Compound, System, Method, Remark, (+1/-1) charge transition level above the a-Al₂O₃ VBM [eV]
H_i near the a-Al₂O₃/a-SiO₂ interface, "depth of 1.5 Å in amorphous Al₂O₃ from interface 1, 1 O neighbor(s) in charge state +1, 2 Al neighbor(s) in charge state -1", DFT (r2SCAN), one site in one model; its depth differs with its charge; the same calculation in HSE06 missed its lab check, 2.92